First-principles data

## amorphous InGaZnO4 cooled from the melt at 270 K/ps, O atom (bonded to 1 In, 1 Ga and 1 Zn; 3.04 Å from the defect) at interstitial H (charge -1; as a hydroxyl; nearest metals Zn at 2.5 Å, In at 2.5 Å, In at 2.7 Å, Zn at 2.7 Å and Zn at 2.8 Å)
r2SCAN meta-GGA results
remark: not checked against measurements; a learned potential made the glass; the structure isn't a minimum in HSE06; it may ionize in a larger cell; metals trap two of the electrons, and in HSE06 such forms are almost never as stable as charge +1; includes a lasting rearrangement of the glass; without the cell's charged background, about 0.2 eV higher per unit of positive charge; with the core hole its sign may differ
initial-state O 1s binding-energy shift (relative to its element's mean in the defect-free film): -0.21 eV
initial-state O 1s binding-energy shift (relative to the same atom without the defect): -0.15 eV